Relaxed structures from a DFT study of interstitial Cu at the Cd core of the Frank partial of interstitial type in CdTe (F-43m)

They can include metastable forms and reference structures, such as a clean host or a free molecule. Learned potentials proposed many of the starting structures, and made any amorphous part.

The defect in the dipole's cell (Cd312CuTe312, charge -1), relaxed in r2SCAN:
625
Lattice="24.1519 -24.6526 0.0031 23.9229 24.6526 -0.1369 0 0 18.5481" pbc="T T T"
Cd 41.738 2.27 -0.088
Te 25.329 3.316 -0.053
Te 33.59 3.352 -0.086
Cd 28.06 4.225 -0.068
Cd 35.815 5.2 -0.087
Te 19.88 7.147 -0.06
Te 28.075 7.087 -0.092
Cd 22.606 8.016 -0.074
Te 22.684 10.872 -0.091
Cd 25.38 11.794 -0.105
Cd 17.423 12.209 -0.071
Te 17.386 15.043 -0.093
Te 27.943 -15.618 -0.03
Cd 30.634 -14.767 -0.025
Te 14.692 -12.496 0.004
Te 30.642 -11.952 -0.027
Te 22.652 -11.821 -0.027
Cd 33.413 -11.355 -0.026
Cd 17.262 -11.244 -0.014
Cd 25.321 -10.844 -0.032
Te 33.37 -8.507 -0.026
Te 17.363 -8.401 -0.01
Cd 12.051 -8.161 0.022
Te 25.35 -8.006 -0.033
Cd 36.152 -7.979 -0.029
Cd 19.94 -7.157 -0.025
Cd 28.056 -7.107 -0.032
Te 12.222 -5.334 0.05
Cd 6.764 -5.104 0.01
Te 36.088 -5.107 0.006
Te 19.965 -4.298 -0.023
Te 28.115 -4.258 -0.033
Cd 30.865 -3.445 -0.023
Cd 22.642 -3.302 -0.029
Te 6.711 -2.284 -0.006
Te 30.884 -0.55 -0.018
Te 22.619 -0.445 -0.033
Cd 17.057 0.319 -0.03
Cd 33.584 0.384 -0.002
Cd 25.344 0.461 -0.023
Te 17.029 3.328 0.02
Cd 19.758 4.26 -0.034
Te 11.875 8.553 0.023
Cd 14.716 8.772 -0.029
Te 14.652 11.639 -0.048
Cd 11.841 5.797 0.291
Cd 37.792 1.986 0.836
Te 8.086 1.553 2.003
Te 43.066 -2.328 2.138
Cd 40.428 -1.387 2.125
Cd 13.672 -1.033 2.095
Te 40.284 1.404 2.138
Cd 45.57 2.41 2.145
Te 37.379 4.447 2.146
Cd 39.906 5.767 2.128
Te 40.222 -5.776 2.219
Cd 42.977 -5.141 2.187
Te 16.006 -4.678 2.236
Cd 8.059 -1.245 2.224
Te 35.183 -0.766 2.243
Cd 5.383 2.39 2.17
Te 12.873 4.105 2.231
Cd 32.164 4.303 2.232
Te 23.98 7.085 2.245
Te 32.114 7.207 2.207
Cd 26.691 8.014 2.224
Cd 34.552 8.72 2.209
Te 26.741 10.869 2.212
Te 18.653 11.089 2.247
Te 34.688 11.56 2.197
Cd 21.384 11.869 2.232
Cd 29.406 11.893 2.193
Te 21.414 14.709 2.212
Te 29.458 14.751 2.186
Cd 24.106 15.603 2.201
Cd 32.045 15.956 2.179
Cd 16.088 16.054 2.233
Te 24.106 18.438 2.181
Cd 26.76 19.412 2.179
Cd 24.128 23.22 2.159
Te 24.259 -23.261 2.272
Te 21.42 -19.434 2.294
Cd 24.043 -18.411 2.289
Te 16.016 -16.068 2.299
Te 31.94 -15.757 2.28
Te 23.989 -15.588 2.289
Cd 18.616 -14.906 2.295
Cd 26.646 -14.619 2.283
Te 34.704 -12.362 2.314
Te 18.663 -12.071 2.298
Te 26.658 -11.792 2.287
Cd 13.296 -11.746 2.334
Cd 21.273 -10.925 2.289
Cd 29.361 -10.91 2.286
Te 37.443 -9.069 2.283
Te 21.316 -8.078 2.288
Te 29.399 -8.076 2.284
Cd 15.945 -7.535 2.278
Cd 32.155 -7.321 2.283
Cd 23.987 -7.077 2.286
Te 8.223 -5.864 2.302
Te 32.22 -4.45 2.286
Te 24.034 -4.228 2.281
Cd 35.009 -3.707 2.307
Cd 18.562 -3.391 2.296
Cd 26.745 -3.312 2.286
Te 2.843 -2.404 2.316
Te 18.506 -0.507 2.295
Te 26.773 -0.457 2.283
Cd 29.51 0.43 2.313
Cd 21.211 0.478 2.28
Te 21.178 3.342 2.282
Te 29.47 3.301 2.254
Cd 23.921 4.229 2.267
Cd 15.662 4.591 2.263
Te 5.06 5.201 2.266
Cd 7.707 6.09 2.272
Te 15.857 7.507 2.277
Cd 18.609 8.227 2.26
Cd 13.361 12.725 2.274
Te 13.429 -8.906 2.36
Cd 10.797 -4.598 2.362
Cd 10.555 9.469 2.374
Te 10.872 -1.761 2.458
Te 38.971 -1.989 4.445
Te 44.276 1.404 4.419
Cd 41.632 2.351 4.438
Cd 11.798 5.469 4.442
Cd 44.365 -1.408 4.458
Te 4.029 1.436 4.48
Cd 8.983 2.359 4.532
Te 41.38 5.131 4.451
Te 28.06 7.089 4.549
Te 36.004 7.871 4.468
Cd 30.729 8.119 4.531
Cd 38.506 9.273 4.489
Te 30.768 10.996 4.519
Cd 25.389 11.796 4.534
Cd 33.293 12.345 4.519
Te 25.432 14.644 4.517
Te 17.374 15.008 4.549
Cd 28.095 15.639 4.508
Cd 20.118 15.708 4.529
Te 20.123 18.531 4.501
Te 28.107 18.482 4.49
Cd 22.805 19.42 4.497
Te 22.843 22.251 4.469
Cd 25.538 -22.24 4.554
Te 25.316 -19.417 4.602
Cd 20.088 -18.508 4.605
Cd 27.952 -18.442 4.59
Te 20.025 -15.698 4.614
Te 27.94 -15.624 4.593
Cd 30.626 -14.766 4.579
Cd 22.655 -14.645 4.605
Te 14.709 -12.537 4.633
Te 30.642 -11.95 4.599
Te 22.646 -11.816 4.609
Cd 33.404 -11.315 4.625
Cd 17.259 -11.232 4.605
Cd 25.318 -10.842 4.604
Te 33.37 -8.477 4.603
Te 17.345 -8.385 4.593
Te 25.351 -8.004 4.603
Cd 36.156 -7.952 4.596
Cd 19.937 -7.174 4.606
Cd 28.058 -7.1 4.6
Cd 6.798 -5.08 4.601
Te 36.09 -5.084 4.607
Cd 38.907 -4.791 4.554
Te 19.976 -4.313 4.594
Te 28.121 -4.252 4.6
Cd 14.69 -3.936 4.628
Cd 30.871 -3.426 4.596
Cd 22.65 -3.302 4.595
Te 6.831 -2.248 4.568
Cd 4.146 -1.383 4.611
Te 30.95 -0.538 4.6
Te 22.636 -0.446 4.586
Cd 17.107 0.419 4.619
Cd 33.706 0.393 4.621
Cd 25.362 0.458 4.597
Te 25.332 3.314 4.584
Te 33.564 3.349 4.561
Te 16.984 3.371 4.581
Cd 28.06 4.227 4.573
Cd 19.741 4.263 4.591
Cd 35.906 4.991 4.552
Te 8.988 5.163 4.595
Te 19.881 7.149 4.582
Cd 22.612 8.016 4.567
Te 11.858 8.312 4.626
Cd 14.667 8.736 4.581
Te 22.692 10.872 4.551
Te 14.615 11.599 4.595
Cd 17.39 12.172 4.563
Te 9.501 -9.47 4.651
Cd 12.028 -8.115 4.677
Te 12.135 -5.281 4.748
Te 14.587 -1.079 4.682
Cd 36.917 0.09 4.671
Te 11.726 1.763 4.939
Cd 11.563 -1.096 5.084
Cd 37.741 1.925 6.491
Cd 40.489 -1.351 6.724
Cd 45.542 2.381 6.732
Te 40.239 -5.796 6.85
Cd 42.99 -5.146 6.829
Te 43.104 -2.339 6.788
Te 7.691 1.395 6.799
Te 40.535 1.443 6.823
Cd 40.024 5.808 6.818
Te 32.119 7.202 6.848
Cd 34.591 8.662 6.782
Te 34.702 11.513 6.814
Cd 29.403 11.889 6.844
Te 29.451 14.746 6.831
Cd 24.106 15.605 6.832
Cd 32.026 15.973 6.832
Te 24.114 18.442 6.812
Cd 26.772 19.422 6.803
Cd 24.124 23.243 6.778
Te 24.273 -23.236 6.876
Te 21.386 -19.455 6.924
Te 29.223 -19.401 6.918
Cd 24.01 -18.433 6.911
Te 31.925 -15.712 6.91
Te 23.978 -15.609 6.919
Cd 18.627 -14.867 6.927
Cd 26.639 -14.655 6.917
Te 34.707 -12.4 6.921
Te 18.657 -12.038 6.932
Cd 13.299 -11.775 6.947
Te 26.633 -11.827 6.921
Cd 29.334 -10.968 6.921
Cd 21.276 -10.915 6.928
Te 37.431 -9.058 6.918
Te 21.313 -8.07 6.927
Te 29.342 -8.136 6.921
Cd 15.975 -7.604 6.94
Cd 32.09 -7.414 6.926
Cd 23.986 -7.072 6.92
Te 16.091 -4.753 6.927
Te 32.096 -4.56 6.925
Te 24.025 -4.224 6.918
Cd 18.607 -3.379 6.911
Cd 26.739 -3.311 6.915
Te 2.848 -2.39 6.908
Te 18.547 -0.502 6.912
Te 26.772 -0.458 6.912
Cd 29.522 0.418 6.907
Cd 21.237 0.482 6.899
Cd 5.09 2.444 6.877
Te 21.171 3.346 6.908
Te 29.458 3.291 6.893
Cd 23.916 4.228 6.899
Cd 32.144 4.3 6.875
Te 37.425 4.658 6.915
Cd 7.732 6.15 6.903
Te 23.983 7.083 6.885
Te 15.834 7.495 6.913
Cd 26.694 8.01 6.875
Cd 18.603 8.229 6.899
Cd 10.559 9.412 6.915
Te 26.739 10.865 6.855
Te 18.645 11.089 6.888
Cd 21.379 11.87 6.866
Cd 13.353 12.737 6.913
Te 21.411 14.712 6.85
Cd 16.081 16.036 6.867
Te 16.035 -16.032 6.951
Te 13.442 -8.938 6.967
Te 8.164 -5.85 6.954
Cd 34.899 -3.995 6.98
Cd 8.08 -1.419 6.951
Te 34.628 -1.087 7.046
Cd 15.926 4.546 6.972
Cd 10.694 -4.524 7.082
Te 12.995 4.719 7.097
Te 10.753 -1.754 7.598
Te 12.03 2.133 7.65
Cd 36.878 -0.101 8.463
Te 14.54 -0.912 8.819
Cd 9.237 2.519 8.802
Te 38.966 -2.014 9.011
Cd 38.889 -4.816 9.147
Cd 44.371 -1.419 9.123
Te 44.377 1.393 9.098
Te 35.976 7.958 9.139
Cd 38.515 9.301 9.137
Cd 33.313 12.309 9.14
Cd 28.08 15.631 9.147
Te 28.075 18.47 9.132
Cd 22.821 19.425 9.131
Te 22.86 22.255 9.104
Cd 25.458 -22.229 9.229
Te 25.299 -19.407 9.231
Cd 27.937 -18.437 9.235
Te 20.027 -15.696 9.242
Te 27.941 -15.621 9.241
Cd 30.633 -14.771 9.247
Cd 22.66 -14.653 9.24
Te 30.64 -11.958 9.242
Te 22.646 -11.824 9.243
Cd 33.413 -11.361 9.244
Cd 25.316 -10.85 9.24
Te 33.367 -8.514 9.236
Te 25.339 -8.014 9.24
Cd 19.937 -7.161 9.246
Cd 28.046 -7.116 9.242
Te 19.962 -4.302 9.247
Te 28.095 -4.27 9.238
Cd 14.666 -3.755 9.154
Cd 30.839 -3.442 9.243
Cd 22.639 -3.305 9.236
Te 22.615 -0.448 9.228
Cd 17.059 0.317 9.24
Cd 25.339 0.457 9.216
Te 3.94 1.427 9.221
Cd 41.746 2.295 9.197
Te 25.327 3.312 9.219
Te 33.559 3.3 9.18
Cd 28.06 4.217 9.218
Cd 19.759 4.258 9.238
Cd 35.776 5.123 9.208
Te 41.41 5.089 9.153
Te 9.07 5.258 9.213
Te 19.88 7.145 9.214
Te 28.075 7.082 9.192
Cd 22.607 8.014 9.201
Cd 30.754 8.104 9.186
Cd 14.716 8.772 9.244
Te 22.685 10.869 9.185
Te 30.776 10.982 9.161
Te 14.652 11.639 9.224
Cd 25.379 11.793 9.171
Cd 17.422 12.214 9.211
Te 25.42 14.639 9.154
Te 17.383 15.048 9.199
Cd 20.131 15.73 9.17
Te 20.132 18.552 9.155
Cd 20.096 -18.504 9.254
Te 14.691 -12.514 9.282
Cd 17.258 -11.252 9.263
Te 9.513 -9.497 9.271
Te 17.36 -8.408 9.263
Cd 12.052 -8.164 9.29
Cd 36.149 -7.972 9.252
Te 12.224 -5.337 9.32
Cd 6.763 -5.102 9.285
Te 36.08 -5.107 9.319
Te 6.711 -2.282 9.27
Cd 4.049 -1.393 9.255
Te 30.823 -0.556 9.284
Te 17.03 3.327 9.293
Te 11.875 8.554 9.296
Cd 33.557 0.302 9.4
Cd 11.841 5.797 9.565
Cd 37.716 1.972 10.021
Cd 40.362 -1.308 11.349
Te 8.088 1.554 11.276
Te 42.998 -2.299 11.416
Cd 13.677 -1.034 11.366
Te 40.236 1.472 11.398
Cd 5.385 2.391 11.442
Cd 45.568 2.408 11.426
Cd 39.908 5.749 11.442
Cd 24.124 23.221 11.43
Cd 15.943 -7.535 11.548
Cd 32.144 -7.358 11.547
Te 40.2 -5.734 11.505
Cd 42.96 -5.116 11.461
Te 16.005 -4.679 11.508
Te 32.175 -4.491 11.549
Cd 8.064 -1.243 11.497
Cd 21.211 0.475 11.546
Te 29.467 3.287 11.539
Te 12.872 4.106 11.505
Cd 23.92 4.223 11.54
Cd 32.19 4.253 11.504
Te 37.325 4.457 11.53
Cd 15.662 4.589 11.536
Te 5.06 5.202 11.537
Cd 7.708 6.09 11.545
Te 23.978 7.08 11.52
Te 32.143 7.166 11.499
Cd 26.688 8.011 11.503
Cd 18.608 8.226 11.534
Cd 34.593 8.676 11.484
Te 26.739 10.866 11.487
Te 18.654 11.088 11.523
Te 34.695 11.532 11.471
Cd 21.384 11.87 11.506
Cd 29.404 11.895 11.474
Cd 13.364 12.722 11.547
Te 21.415 14.71 11.485
Te 29.459 14.751 11.462
Cd 24.107 15.604 11.474
Cd 32.046 15.958 11.452
Cd 16.081 16.09 11.514
Te 24.107 18.439 11.455
Cd 26.761 19.414 11.453
Te 24.258 -23.259 11.551
Te 21.423 -19.435 11.563
Cd 24.046 -18.414 11.559
Te 16.02 -16.079 11.584
Te 31.94 -15.757 11.554
Te 23.986 -15.592 11.561
Cd 18.614 -14.915 11.564
Cd 26.643 -14.628 11.555
Te 34.704 -12.361 11.587
Te 18.663 -12.078 11.571
Te 26.651 -11.802 11.559
Cd 13.287 -11.747 11.604
Cd 21.271 -10.931 11.56
Cd 29.355 -10.929 11.557
Te 37.445 -9.073 11.557
Te 13.426 -8.906 11.629
Te 21.306 -8.085 11.562
Te 29.384 -8.097 11.556
Cd 23.976 -7.088 11.558
Te 8.226 -5.862 11.574
Cd 10.8 -4.598 11.632
Te 24.011 -4.241 11.553
Cd 34.941 -3.701 11.602
Cd 18.561 -3.393 11.567
Cd 26.72 -3.332 11.552
Te 2.839 -2.402 11.59
Te 18.505 -0.508 11.566
Te 26.697 -0.478 11.554
Cd 29.409 0.418 11.567
Te 21.177 3.338 11.555
Te 15.857 7.506 11.55
Cd 10.556 9.47 11.648
Te 10.876 -1.761 11.729
Te 35.074 -0.792 11.665
Te 38.951 -1.906 13.745
Cd 44.352 -1.404 13.711
Cd 33.365 0.254 13.74
Te 44.269 1.407 13.703
Cd 41.625 2.35 13.673
Te 41.408 5.13 13.741
Cd 11.798 5.471 13.716
Te 36.094 7.932 13.742
Te 22.831 22.254 13.737
Cd 25.544 -22.237 13.827
Cd 38.866 -4.736 13.827
Te 6.835 -2.247 13.84
Te 4.034 1.438 13.754
Cd 8.985 2.36 13.806
Te 33.505 3.13 13.827
Cd 28.056 4.225 13.847
Cu 36.716 5.494 13.797
Te 28.065 7.087 13.823
Cd 22.609 8.013 13.84
Cd 30.741 8.103 13.8
Cd 38.538 9.358 13.767
Te 22.692 10.87 13.822
Te 30.772 10.983 13.791
Cd 25.387 11.797 13.806
Cd 17.389 12.18 13.835
Cd 33.294 12.341 13.78
Te 25.434 14.644 13.789
Te 17.374 15.018 13.816
Cd 28.095 15.643 13.781
Cd 20.119 15.715 13.798
Te 20.12 18.539 13.764
Te 28.11 18.485 13.762
Cd 22.804 19.422 13.768
Te 25.321 -19.415 13.873
Cd 20.115 -18.499 13.878
Cd 27.957 -18.441 13.863
Te 20.025 -15.694 13.888
Te 27.94 -15.624 13.868
Cd 30.627 -14.768 13.854
Cd 22.656 -14.65 13.88
Te 14.726 -12.477 13.91
Te 30.641 -11.952 13.874
Te 22.64 -11.823 13.883
Cd 33.405 -11.32 13.9
Cd 17.285 -11.208 13.881
Cd 25.311 -10.861 13.879
Te 9.503 -9.473 13.92
Te 33.369 -8.482 13.878
Te 17.347 -8.367 13.868
Cd 12.028 -8.113 13.947
Te 25.328 -8.026 13.878
Cd 36.155 -7.966 13.867
Cd 19.94 -7.168 13.882
Cd 28.035 -7.149 13.875
Cd 6.802 -5.079 13.874
Te 36.073 -5.095 13.867
Te 19.971 -4.31 13.87
Te 28.06 -4.305 13.876
Cd 14.691 -3.936 13.901
Cd 30.809 -3.544 13.867
Cd 22.645 -3.305 13.873
Cd 4.15 -1.382 13.88
Te 30.716 -0.666 13.89
Te 22.615 -0.45 13.865
Cd 17.11 0.418 13.892
Cd 25.333 0.459 13.883
Cd 36.402 2.771 13.873
Te 25.328 3.313 13.861
Te 16.983 3.369 13.855
Cd 19.74 4.26 13.864
Te 8.987 5.165 13.869
Te 19.88 7.146 13.855
Te 11.858 8.314 13.901
Cd 14.668 8.735 13.854
Te 14.617 11.598 13.869
Te 12.136 -5.279 14.021
Te 14.589 -1.078 13.954
Cd 36.879 0.03 14.095
Te 11.727 1.764 14.213
Cd 11.565 -1.096 14.355
Cd 40.511 -1.363 16.027
Cd 45.552 2.387 16.005
Cd 34.612 8.651 16.024
Cd 24.129 23.244 16.039
Te 24.279 -23.235 16.148
Te 40.232 -5.772 16.099
Cd 42.992 -5.152 16.098
Te 43.119 -2.342 16.058
Te 7.693 1.395 16.072
Te 40.522 1.434 16.072
Cd 32.183 4.258 16.135
Te 37.397 4.711 16.102
Cd 40.044 5.807 16.096
Te 32.147 7.168 16.099
Cd 26.689 8.013 16.143
Te 26.738 10.867 16.126
Te 34.7 11.515 16.077
Cd 21.38 11.87 16.137
Cd 29.403 11.891 16.108
Te 21.413 14.712 16.117
Te 29.452 14.747 16.101
Cd 24.107 15.605 16.104
Cd 32.029 15.972 16.101
Cd 16.084 16.054 16.13
Te 24.117 18.442 16.08
Cd 26.774 19.422 16.075
Te 21.405 -19.451 16.197
Te 29.224 -19.399 16.194
Cd 24.027 -18.428 16.186
Te 16.045 -16.031 16.226
Te 31.926 -15.71 16.187
Te 23.982 -15.604 16.196
Cd 18.634 -14.869 16.21
Cd 26.644 -14.651 16.193
Te 34.709 -12.397 16.199
Te 18.664 -12.039 16.209
Cd 13.287 -11.763 16.222
Te 26.638 -11.823 16.198
Cd 29.341 -10.963 16.198
Cd 21.281 -10.915 16.207
Te 37.438 -9.06 16.188
Te 13.437 -8.926 16.244
Te 21.311 -8.071 16.204
Te 29.355 -8.131 16.198
Cd 15.972 -7.599 16.218
Cd 32.108 -7.409 16.207
Cd 23.984 -7.075 16.199
Te 8.166 -5.85 16.227
Te 16.089 -4.748 16.204
Te 32.118 -4.552 16.202
Te 24.017 -4.228 16.197
Cd 34.915 -3.957 16.222
Cd 18.606 -3.378 16.19
Cd 26.73 -3.32 16.202
Te 2.851 -2.39 16.176
Cd 8.082 -1.419 16.225
Te 34.801 -1.04 16.162
Te 18.545 -0.5 16.191
Te 26.732 -0.466 16.204
Cd 29.461 0.43 16.228
Cd 21.235 0.483 16.186
Cd 5.093 2.446 16.151
Te 21.169 3.346 16.184
Te 29.468 3.293 16.163
Cd 23.913 4.228 16.176
Cd 15.926 4.546 16.246
Cd 7.734 6.152 16.179
Te 23.981 7.083 16.158
Te 15.833 7.494 16.188
Cd 18.602 8.227 16.171
Cd 10.56 9.414 16.19
Te 18.646 11.088 16.155
Cd 13.357 12.735 16.187
Cd 10.696 -4.524 16.357
Cd 37.754 1.875 16.366
Te 12.994 4.719 16.371
Te 10.755 -1.754 16.871
Te 12.03 2.133 16.924
Te 14.539 -0.91 18.097
Cd 36.799 -0.272 18.107
Cd 9.238 2.519 18.077
Te 39.017 -2.042 18.319
Cd 38.897 -4.851 18.428
Cd 14.665 -3.753 18.432
Cd 44.401 -1.418 18.386
Te 44.378 1.392 18.363
Te 41.43 5.069 18.415
Te 35.962 8.021 18.415
Cd 30.755 8.106 18.412
Cd 38.517 9.322 18.398
Te 30.777 10.984 18.422
Cd 33.312 12.314 18.399
Te 25.419 14.64 18.427
Cd 28.081 15.631 18.418
Cd 20.135 15.72 18.439
Te 20.138 18.542 18.418
Te 28.075 18.47 18.405
Cd 22.825 19.421 18.401
Te 22.883 22.25 18.371
Cd 25.464 -22.228 18.502
Te 25.302 -19.406 18.51
Cd 20.11 -18.505 18.523
Cd 27.94 -18.434 18.513
Te 20.031 -15.698 18.524
Cd 22.663 -14.651 18.517
Te 9.512 -9.493 18.544
Cd 4.049 -1.395 18.527
Te 3.943 1.425 18.494
Te 9.069 5.258 18.489
